Simulation summary

- Cu3Al2Te6 [R3]: PET-OMat-S (machine-learned potential) G_H 10.27 GPa, Young's modulus (Voigt–Reuss–Hill average) 27.84 GPa, elastic stiffness c11 44.92 GPa, elastic stiffness c12 26.70 GPa, elastic stiffness c13 20.83 GPa, elastic stiffness c33 63.72 GPa
- Sn₅Ge₇ [P3m1, trigonal]: PBEsol calculated E_LUMO − E_HOMO 0.000 eV
- CdZn2HgSe3Te [Cm]: PBEsol ρ 6.281 g/cm³, avg. NN distance r_NN 2.529 Å, unit-cell parameter a 8.376 Å, b 8.444 Å, unit-cell parameter c 6.043 Å, conventional unit cell angle β 90.00 degrees
- V₄AlSe₈ (001) [F-43m, cubic], 10.1 Å slab: r²SCAN ionization energy 5.7 eV